Task: estimate the r2SCAN+rVV10 result for InCrS3 (Cmc21).
Answer: EFG Vzz (In) 12.9 ×10²¹ V/m², EFG asymmetry parameter η at the In site 0.74, magnitude of CQ(In) 240 MHz, highest-frequency In NQR line 38.2 MHz, EFG Vzz (Cr) 0.92 ×10²¹ V/m² and EFG asymmetry parameter η at the Cr site 0.56

Task: estimate the DFT-r2SCAN result for Pd5Pt4In4 (I4/m).
Answer: ε2 at 3 eV excluding the intraband (Drude) term 9.9 and ε2 at 5 eV excluding the intraband (Drude) term 6.9

Task: estimate the DFT-r2SCAN result for Sr2PtAuN (P4/mmm).
Answer: CIE L* 68, redness (a*) 2, b* 3 and C*ab 4

Q: What does DFT-r2SCAN give for TlGaTeO6 (P-31c)?
A: The O 2p electron count per atom (filled states) is 4.9 and the barycentre of the filled part of the O 2p band referenced to the valence band edge Ev is -2.20 eV.